Computed values

Q: What does RPBE on rescaled r²SCAN geometries give for a suspended (111)-oriented film, 1.84 nm in thickness, of cobalt disilicide (CoSi2) (Fm-3m) (18 atomic planes, both surfaces ending in Si 0.77 Å above the adjacent Co plane as cut, ordered F overlayer adsorbed on the upper surface at a coverage of 8.2 atoms nm⁻²) (remark: not checked against measurements; partly reconstructed from the ideal cut)?
A: The fluorine adsorption energy ΔE_ads per adatom (referenced to ½ F2, negative if favorable, without zero-point correction) is -3.84 eV.

Task: estimate the r2SCAN result for a suspended (0001)-oriented film, 0.8 nm in thickness, of molybdenum phosphide (MoP) (P-6m2) (ordered array of 5.5 fluorine adatoms per nm² on the upper face of 5 atomic layers ending in molybdenum on both sides) (remark: not checked against measurements; for the clean film: magnetic here, unlike the bulk, perhaps spuriously).
Answer: fluorine adsorption energy ΔE_ads per adatom (referenced to ½ F2, negative if favorable, without zero-point correction) -4.33 eV